DFT results

compound & symmetry & system & theory & remark & result \\
\hline
KTaO$_3$ & R$\bar{3}$ & (11$\bar{2}$0) slab, 10.9 Å thick film & MS0 & - & ionization energy 6.52 eV \\
johachidolite (CaAlB$_3$O$_7$) & - & neutral vacancy on the B sublattice (site 1 of 2), 48-atom simulation cell, with respect to the elemental phases & r2SCAN+D3(BJ) & - & defect formation energy 11.48 eV \\
Rb$_2$Cd$_5$As$_4$ & Cmcm & neutral vacancy on the Cd sublattice (site 1 of 3), periodic cell with 44 atoms & r²SCAN & - & mean outward shift of the defect site's first shell of neighbours 0.121 Å; largest shift of a host atom 0.214 Å \\
TiPt$_7$ & I4/mmm & (100) slab, 5.8 Å thick film & HSE06 & doubtful: it includes the strain energy of another functional's geometry & surface energy 2.26 J/m2 \\
Au$_5$Ag$_2$Cu & C2/m & neutral native Cu interstitial, 32-atom simulation cell, with respect to the elemental phases & PBEsol & - & defect formation energy 1.97 eV \\
LaCuO3 & R-3c & - & vdW-DF & - & density of states within about 0.4 eV of the Fermi level 0.318 states/eV per atom \\
CoCu$_2$Al$_2$ & I4mm & (110) slab, 4.2 Å thick film & r²SCAN & - & mean distance to the nearest neighbour 2.471 Å; distance between the film's outermost nuclei 2.284 Å; shortest distance between two atoms 2.451 Å \\
CrP$_2$ & - & (100) slab, thickness ≈ 7 Å & PBEsol & - & computed band gap 0.00 eV \\
In2Ga3Al2Sb7 & Imm2 & neutral Al interstitial, 28-atom cell & mTASK & doubtful & net spin moment of the cell 0.096 μB; largest spin moment on one atom 0.015 μB \\
La$_2$Rh$_2$Au & Cmmm & (110) slab, 11.4 Å thick film & PBEsol & - & surface energy 1.24 J/m2 \\
Zr$_3$Au$_3$Cu$_2$ & P$\bar{6}$2m & (10$\bar{1}$0) slab, 11.9 Å thick film & HSE06 & - & computed band gap 0.00 eV \\
SrPbSe$_2$ & P4/mmm & (110) slab, 9.2 Å thick film & r2SCAN+SOC & - & ionization energy 4.38 eV \\
γ-Y$_2$Si$_2$O$_7$ & P2$_1$/c & Sc on the Y site, site fraction 1/8 & r²SCAN & - & lattice constant a 4.695 Å; lattice constant b 10.77 Å; lattice constant c 5.550 Å; mean distance from the doped site to its 6 nearest neighbours 2.142 Å; change in volume per atom -1.701 % \\
HfSn$_2$GeO$_8$ & Immm & - & mBEEF & - & mean electron mass 0.29 m_e \\
Fe$_{11}$Si$_5$ & Pm$\bar{3}$m & vanadium on the Si site (site 1 of 3), 20% V substitution & PBEsol & - & lattice constant a 5.526 Å; mean distance from the doped site to its 8 nearest neighbours 2.392 Å; change in volume per atom 1.310 % \\
Ta$_2$Si & I4/mcm & Be on the Si site, site fraction 1/8 & HSE06 & - & substitution energy 0.64 eV \\